| formula | functional | remark | log₁₀[k∞(100 °C)/(cm³ molec⁻¹ s⁻¹)] | log₁₀[k∞(200 °C)/(cm³ molec⁻¹ s⁻¹)] | log₁₀[k∞(300 °C)/(cm³ molec⁻¹ s⁻¹)] | log₁₀[k∞(400 °C)/(cm³ molec⁻¹ s⁻¹)] |
|---|---|---|---|---|---|---|
| gas-phase protolysis Pt(CH3)3Cp + HCl → Pt(CH3)2CpCl + CH4 | transition-state theory with Eckart tunneling on PW6B95-D3(BJ)//ωB97X-D3(BJ) | the same calculation in ωB97M-V missed its lab check on rates | -31.0 | -27.4 | -25.1 | -23.4 |
| ligand-exchange pathway from SiH(CH3)3 + BH3 to SiH2(CH3)2 + BH2CH3 in the gas phase | transition-state theory with Eckart tunneling on r2SCAN-D4//ωB97X-D3(BJ) | not checked against measurements | -19.1 | -18.0 | -17.2 | -16.6 |
| TiBr4 + CH3OH → Ti(CH3O)Br3 + HBr (gas-phase protonolysis) | transition-state theory with Eckart tunneling on r2SCAN-D4//ωB97X-D3(BJ) | the same calculation in ωB97M-V missed its lab check on rates | -15.4 | -15.0 | -14.8 | -14.5 |
| oxidative addition Co(CH2CHCH2)(CO)2(g) + NH3(g) → CoH(CH2CHCH2)(NH2)(CO)2(g) | transition-state theory with Eckart tunneling on r2SCAN-D4//ωB97X-D3(BJ) | the same calculation in ωB97M-V missed its lab check on rates; may be far slower at low pressure | -31.6 | -27.8 | -25.2 | -23.4 |